Calculated properties

When the complex of an interstitial C atom and a substitutional P_Mo defect in Mo (Im-3m) (supercell of 108 sites, d_pair = 2.76 Å, no host neighbors in common, CN(C–Mo) = 5) is calculated with PBEsol on rescaled r2SCAN geometries (remark: not checked against measurements; the interaction reaches far, so further shells and periodic images may matter), the binding energy (positive if they attract) is -0.592 eV. When a pair of substitutional Al and P atoms on the Ru sublattice of Ru (P6_3/mmc) (3.81 Å pair in a 96-site cell, parent sites 3.79 Å apart, 4 host atoms common to both first shells) is calculated with PBEsol on rescaled r2SCAN geometries (remark: the same calculation in r2SCAN missed its lab check on indium's pairs in Cu and Ag; the interaction reaches far, so further shells and periodic images may matter), the binding energy (positive if they attract) is -0.006 eV. When the defect complex of Al_Si with off-centre C_Ni in NiSi (Pnma) (MnP-type structure, 96-site supercell, pair separation 2.02 Å, ideal site separation 2.26 Å, 1 shared host neighbour(s), C coordinated by 3 Si and 1 Ni) is calculated with PBEsol on rescaled r2SCAN geometries (remark: not checked against measurements; may include binding to the vacancy beside C; the interaction reaches far, so further shells and periodic images may matter), the binding energy (positive if they attract) is 0.239 eV. We ran r2SCAN meta-GGA on a pair of substitutional Ta and F atoms on the Cu sublattice of Cu (Fm-3m) (108-site supercell, 4.18 Å apart on lattice sites 3.57 Å apart, no shared host neighbours) (remark: this method missed its lab check on indium's pairs in Cu and Ag; the interaction reaches far, so further shells and periodic images may matter) and found that its binding energy (positive if they attract) is -0.041 eV.